Computed values

ZrTi3S4Se4 (space group Cm) / vdW-DF-C09 (remark: doubtful: it includes the strain energy of another functional's geometry) / energy of mixing from ZrSSe and TiSSe in the P63mc structure: 16.55 meV/atom